Computed values

Calculations on bis(cyclopentadienyl)dimethylhafnium adsorbed on a full inhibitor layer of butanal (bound by butanal → C4H7O* + ½ H2; 3.8 per nm²), less one molecule per cell, on bare Ru(0001) (1.57 nm² cell) with r2SCAN+rVV10 (remark: the inhibitors move aside, over an unknown barrier) yield a nearest-neighbor distance from the molecule's H to surface Ru of 2.23 Å, a height of the precursor Hf atom above the topmost heavy atom of the undisturbed layer of 0.5 Å and a net Bader charge of the adsorbed molecule of 0.09 e.
With r2SCAN+rVV10, we obtain for H2 adsorbed on amorphous MoO3 with 4.1 OH per nm² (a model of molybdenum's native oxide), carrying the product of Ru(dmbd)(CO)3 → Ru(dmbd)(CO)2* + CO (in-plane cell area 1.46 nm²) (remark: one patch of a glass that a learned potential made; the precursor's own reaction is doubtful) a nearest-neighbor distance from the molecule's H to surface Ru of 1.79 Å, a greatest lengthening of any hydrogen–hydrogen bond in the molecule upon adsorption of 13 % and a net Bader charge of the adsorbed molecule of 0.08 e.